Formula; Space group; Case; Method; Result
tetragonal cobalt distannide (CoSn2); I4/mcm, #140; antimony on the tin site, 1/16 substitution; MVS; density of states within about 0.4 eV of the Fermi energy 0.475 states/eV per atom
Nb2MoGa2; P4/mbm; (101) surface, 10.9 Å film; DFT-r2SCAN; WF 4.0 eV
tetragonal Ni8 Te1(001) surface; I4/mmm, #139; thickness t = 3.6 Å; DFT-r2SCAN; WF 4.7 eV
cubic Ba2 Bi1 O6 Sc1; Fm-3m, #225; -; DFT-HSE06; "computed largest energy gap near the Fermi level 3.659 eV; computed occupied-unoccupied gap 3.659 eV"